Calculated properties

the reaction NH2* → NH* + H* on Co(0001) / optB88-vdW//rev-vdW-DF2 (remark: not checked against measurements) / reaction energy (each species adsorbed separately) -0.42 eV
amorphous SiO2 with 4.1 OH per nm², MoO2Cl2 adsorbed on a full inhibitor layer of 1,2,4-triazole (bound by triazole + OH* → C2H2N3* + H2O; 3.4 per nm²), 1.45 nm² cell, gas at 10 Pa / transition-state theory on ωB97M-V//r2SCAN+rVV10 (remark: not checked against measurements; one patch of a glass that a learned potential made; the slab has a lower form; with estimated vibrations) / log10 of the equilibrium fractional coverage by the intact molecule, ignoring reactions (400 °C) -6.3
quartz-type germanium dioxide, (H(i)–H(i)) defect complex, global-minimum configuration found for each charge state / r2SCAN (remark: not checked against measurements) / lowest principal value of the elastic dipole (positive if it expands the crystal) (charge 0) 3.4 eV / middle principal value of the elastic dipole (positive if it expands the crystal) (charge 0) 3.5 eV / highest principal value of the elastic dipole (positive if it expands the crystal) (charge 0) 5.6 eV
BN in F-43m, vacancy of B, in its lowest form at each charge / HSE06 (remark: not checked against measurements) / isotropic principal value of the elastic dipole (positive if it expands the crystal) (charge 0) 3.4 eV